* WScO4 in Cmmm: r2SCAN+U and HSE06 static dielectric constant ε0 36.8
* K2NiF4-type Ca2GeO4: r²SCAN static dielectric constant ε0 20.8
* As2S5 in Fdd2: r2SCAN and r2SCAN+rVV10 static dielectric constant ε0 7.6
* GaIn3O6 in Cmc21: r²SCAN static dielectric constant ε0 14.2
* Pd3P2Se6S2 in P-3m1: r2SCAN and r2SCAN+rVV10 static dielectric constant ε0 8.0
* FeSbO4 in Cmmm: r2SCAN+U and HSE06 static dielectric constant ε0 14.8
* SrHBr in P4/nmm: r²SCAN static dielectric constant ε0 9.2
* TiAs2O7 in C2/c: r²SCAN static dielectric constant ε0 17.1
* Pb2K3Cl8 in P-1: r2SCAN+rVV10 and HSE06 static dielectric constant ε0 7.9
* Mg14MnCrO16 in Pmmm: r2SCAN+U and HSE06 static dielectric constant ε0 10.7
* In2Se2S in C2/m: r2SCAN and r2SCAN+rVV10 static dielectric constant ε0 12.3
* β-YbBO3: r2SCAN and HSE06 static dielectric constant ε0 11.3
* SnAg2F7 in C2/c: r2SCAN and HSE06 static dielectric constant ε0 12.9
* Mg3PN in P4/mbm: r²SCAN static dielectric constant ε0 31.4
* Lu2Sn2O7 in Fd-3m: r²SCAN static dielectric constant ε0 20.8
* BiCa4AsO in I4mm: r²SCAN static dielectric constant ε0 18.6
* Sr2BaO3 in Immm: r²SCAN static dielectric constant ε0 28.4
* Pd3Na2O4 in Immm: r²SCAN static dielectric constant ε0 11.2
* BiMg2InO6 in R3: r²SCAN static dielectric constant ε0 11.8
* double perovskite WCuSr2O6: r2SCAN and HSE06 static dielectric constant ε0 22.7
* Sr3TeSe2 in P-3m1: r2SCAN and r2SCAN+rVV10 static dielectric constant ε0 10.3
* Cu3NbTe3S in R3m: r2SCAN and r2SCAN+rVV10 static dielectric constant ε0 9.0
* CoSb2F12 in P-1: r2SCAN+U+rVV10 and HSE06 static dielectric constant ε0 4.6
* MoGa2O6 in P42/mnm: r²SCAN static dielectric constant ε0 48.5